[r2SCAN with HSE06 band edges] P₂Te₂O₉ (Cc, #9), N on the O site (NO), 4a site at (0.48, 0.11, 0.39): number of unpaired electrons (q = +3) = 0.00, number of unpaired electrons (q = +1) = 0.00, number of unpaired electrons (q = 0) = 1, number of unpaired electrons (q = -1) = 0.00
[r2SCAN with HSE06 band edges] YVO₄ (Cmcm, #63), Zr on the Y site (Zr_Y) (remark: further charges may be stable): number of unpaired electrons (q = +1) = 0.00, number of unpaired electrons (q = 0) = 1
[r2SCAN with HSE06 band edges] Ca₂MgWO₆ (P2₁/c, #14), Li on the Mg site (LiMg): number of unpaired electrons (q = +3) = 0.00, number of unpaired electrons (q = 0) = 1, number of unpaired electrons (q = -1) = 0.00
[r2SCAN with HSE06 band edges] kesterite Ag2ZnGeS4 (I-4), Ge vacancy (remark: further charges may be stable): number of unpaired electrons (q = +2) = 0.00, number of unpaired electrons (q = +1) = 1, number of unpaired electrons (q = 0) = 0.00, number of unpaired electrons (q = -1) = 1, number of unpaired electrons (q = -2) = 0.00
[r2SCAN with HSE06 band edges] Hg₂(AsO₄)F (C2/c, #15), Co on the Hg site (CoHg), 8f (0.15, 0.39, 0.84): number of unpaired electrons (q = +1) = 4, number of unpaired electrons (q = 0) = 3
[r2SCAN+rVV10 with HSE06 band edges] SiSe₂ (P2₁/c, #14), B on the Si site (BSi), 4e Wyckoff site, (x, y, z) = (0.16, 0.15, 0.28) (remark: further charges may be stable): number of unpaired electrons (q = 0) = 1, number of unpaired electrons (q = -1) = 0.00
[r2SCAN with HSE06 band edges] high-pressure clinoenstatite (MgSiO3) (C2/c), Co on Mg's site, site 4e at 0 0.1 0.25: number of unpaired electrons (q = +2) = 1, number of unpaired electrons (q = +1) = 0.00, number of unpaired electrons (q = 0) = 3, number of unpaired electrons (q = -1) = 2
[r2SCAN with HSE06 band edges] BaCaO₂ (Pnma, #62), O vacancy (VO), 4c site (0.16, 0.25, 0.75) (remark: further charges may be stable): number of unpaired electrons (q = +2) = 0.00, number of unpaired electrons (q = +1) = 1, number of unpaired electrons (q = 0) = 0.00
[r2SCAN+rVV10 with HSE06 band edges] Cd₄Te₃S (Pmm2, #25), antisite Te on the Cd sublattice (TeCd), 1a site at (0, 0, 0): number of unpaired electrons (q = +2) = 0.00, number of unpaired electrons (q = +1) = 1, number of unpaired electrons (q = 0) = 0.00, number of unpaired electrons (q = -1) = 1
[r2SCAN with HSE06 band edges] Ba₂AgSi₃ (Fddd, #70), In on the Si site (InSi), 32h position, fractional coordinates 0.11, 0.3, 0.88: number of unpaired electrons (q = 0) = 1, number of unpaired electrons (q = -1) = 0.00
[r2SCAN+rVV10 with HSE06 band edges] Al2SiTe (I-42d), Si vacancy (remark: further charges may be stable): number of unpaired electrons (q = +2) = 0.00, number of unpaired electrons (q = 0) = 0.00, number of unpaired electrons (q = -1) = 1, number of unpaired electrons (q = -2) = 0.00
[r2SCAN with HSE06 band edges] Al₇BN₈ (Cm, #8), P interstitial (Pᵢ): number of unpaired electrons (q = +5) = 0.00, number of unpaired electrons (q = +3) = 0.00, number of unpaired electrons (q = +2) = 1, number of unpaired electrons (q = +1) = 0.00, number of unpaired electrons (q = 0) = 1, number of unpaired electrons (q = -1) = 0.00